Calculated properties

rev-vdW-DF2 run on transfer of one hydrogen atom from CH3OH* to the surface, leaving CH2OH*, on Rh(211) initially covered with 1.7 Cp rings/nm², 1.78 nm² cell (remark: not checked against measurements; the search may have missed a lower arrangement of the layer) finished: reaction energy for separately adsorbed reactants and products = -0.40 eV
r2SCAN+rVV10//rev-vdW-DF2 run on decomposition of surface-bound Al(C2H5)2Cl to surface-bound Al(C2H5)Cl and C2H5 on aluminum-terminated NiAl(100) (remark: this method puts whole depositions too far uphill) finished: reaction energy for separately adsorbed reactants and products = -0.48 eV
rev-vdW-DF2 run on the reaction MoOF4* → MoOF3* + F* on Mo(110) precovered with 10.7 O per nm², 1.12 nm² cell (remark: this method puts whole depositions too far uphill; the layer rearranges into a higher form than its reference, and a lower one may exist; an adsorbed state may be short-lived; the layer has a lower arrangement that the search missed) finished: reaction energy for separately adsorbed reactants and products = -0.79 eV
rev-vdW-DF2 run on the reaction Al(CH3CH(CH2)CH3)2(iPr-amd)* → Al(CH3CH(CH2)CH3)2* + iPr-amd* on Al-terminated Ni2Al3(10-11), iPr-amd: N,N'-diisopropylacetamidinate (remark: this method puts whole depositions too far uphill) finished: reaction energy for separately adsorbed reactants and products = -0.73 eV
optB88-vdW//rev-vdW-DF2 run on reaction Ru(EtCp)2* + O* → Ru(EtCp)* + cyclo[C(CH2CH3)CHCH(O)CHCH]* on Ru(10-11) (remark: this method puts whole depositions too far uphill) finished: reaction energy for separately adsorbed reactants and products = -1.84 eV
RPBE//r2SCAN+rVV10 run on Cl-terminated Si(100)-(2×1), one Cl per dimer atom, etch step (*Si)2SiCl2 + Br(g) → (*Si)SiBrCl2 + *Si• (Br• breaking the Si-Si back bond; once the site has reacted with 1 Cl2), 1.18 nm² cell (remark: not checked against measurements; includes the strain of a crowded layer; the path was followed in a higher electronic state; without the halogen atom's spin-orbit coupling) finished: ΔE_rxn (separated reactants → product) = -1.09 eV
ωB97M-V//r2SCAN+rVV10 run on bare (110) facet of InP, etch step *In + *PH2 + HBr(g) → *In-Br + PH3(g) (HBr turning PH2 into PH3; once the site has reacted with 2 HBr), 1.47 nm² cell (remark: not checked against measurements; other bonds change too; the reference surface relaxed to a lower form) finished: energy of the separated products relative to the separated reactants, at the most favourable site found = -1.07 eV
optB88-vdW//rev-vdW-DF2 run on surface reaction Al(CH3O)I* → AlI* + CH3O* over Al-terminated D0_23-ZrAl3(110) (remark: this method puts whole depositions too far uphill) finished: reaction energy for separately adsorbed reactants and products = 0.33 eV
rev-vdW-DF2//r2SCAN+rVV10 run on Si0.5Ge0.5(100)-(2×1), with one H on each dimer atom, etch step (*Si)Ge(OH)3 + H2O(g) → *SiH + Ge(OH)4(g) (H2O breaking the last Ge-Si back bond; once the site has reacted with 2 H2O), at the Ge that starts bonded to O at 1.78, O at 1.79, O at 1.80 and Si at 2.39 Å, whose 2.39 Å bond breaks, 1.22 nm² cell (remark: not checked against measurements; may include the relief of strain in an etched pit; one random arrangement of the alloy) finished: net energy change from isolated reactants to isolated products = 0.12 eV, energy of the adsorbed products relative to the separated reactants = -0.35 eV, desorption energy E_des of the volatile product = 0.46 eV
r2SCAN+rVV10//rev-vdW-DF2 run on Ir(CH2CHCHCH2)(ads) → Ir(ads) + CH2CHCHCH2(ads) on Ir(100) (remark: this method puts whole depositions too far uphill) finished: reaction energy for separately adsorbed reactants and products = -0.01 eV
r2SCAN+rVV10//rev-vdW-DF2 run on CNH* decomposition to NH* + C* on Si-terminated HfSi (210) (axes ordered b < c < a) (remark: not checked against measurements; the surface itself rearranges) finished: reaction energy for separately adsorbed reactants and products = -0.64 eV
RPBE//rev-vdW-DF2 run on reaction C2H6* → 2 CH3* on Al/Cu-terminated θ-CuAl2(101) (remark: not checked against measurements) finished: reaction energy for separately adsorbed reactants and products = 0.23 eV
HSE06-D3(BJ)//r2SCAN+rVV10 with a ωB97M-V cluster correction run on α-cristobalite SiO2(101) with 4.9 NH2 per nm², etch step (*O)3Si(NH2) + HCl(g) → (*O)3SiCl + NH3(g) (HCl replacing NH2), 1.63 nm² cell (remark: not checked against measurements; the surface is metastable, as it has a lower form) finished: net energy change from isolated reactants to isolated products = -0.23 eV, energy of the adsorbed products relative to the separated reactants = -0.55 eV, desorption energy E_des of the volatile product = 0.32 eV
optB88-vdW//rev-vdW-DF2 run on the reaction RuCl(CO)2* → Ru(CO)2* + Cl* on Al/Ru-terminated RuAl(110) (remark: this method puts whole depositions too far uphill) finished: reaction energy for separately adsorbed reactants and products = -0.01 eV
r2SCAN+rVV10//rev-vdW-DF2 run on surface reaction SiHI_ads → SiI_ads + H_ads on CoSi2(110), Co/Si termination (remark: not checked against measurements) finished: reaction energy for separately adsorbed reactants and products = -0.59 eV
RPBE//rev-vdW-DF2 run on the reaction CH3CHNCH3* → CH3CNCH3* + H* on Al/Cu-terminated η2-CuAl(001) (axes b < c < a) (remark: not checked against measurements) finished: reaction energy for separately adsorbed reactants and products = -0.02 eV
optB88-vdW//rev-vdW-DF2 run on reaction Ni(acac)2* → Ni(acac)* + acac* on Ni/Si-terminated NiSi(010) (axes b < a < c), acac: acetylacetonate (remark: this method puts whole depositions too far uphill) finished: reaction energy for separately adsorbed reactants and products = -1.31 eV
RPBE//rev-vdW-DF2 run on the reaction SiH2SiH2* → 2 SiH2* on Si-terminated Mo3Si(110) precovered with 5.9 O per nm², 1.35 nm² cell (remark: not checked against measurements; an adsorbate has partly split; the layer rearranges into a higher form than its reference, and a lower one may exist) finished: reaction energy for separately adsorbed reactants and products = -0.17 eV
RPBE//rev-vdW-DF2 run on the reaction C2H6* → C2H5* + H* on Mo/Si-terminated tetragonal MoSi2(110) (remark: not checked against measurements) finished: reaction energy for separately adsorbed reactants and products = 0.70 eV
r2SCAN on r2SCAN+rVV10 geometries run on amorphous InGaZnO4, reaction In-O + HF → In-F + H-O of one molecule with one In-O bond, at one 2.13 Å bond picked as typical, with the attacked In bonded to 6 O, and the leaving O to 1 Ga and 2 In at angles of 98° and 136° to the bond (remark: the same calculation in r2SCAN+rVV10 missed its lab check on reaction energies; a learned potential made the glass; other bonds change too; the search is unsure in glasses with a metal; the molecule falls apart with no barrier; the attacked bond doesn't fully break) finished: ΔrE relative to the infinitely separated molecule and glass, negative if exoergic = -0.52 eV
optB88-vdW//rev-vdW-DF2 run on CH3CH2I* dissociation to CH3CHI* + H* at the (111) surface of platinum (remark: not checked against measurements) finished: reaction energy for separately adsorbed reactants and products = -0.16 eV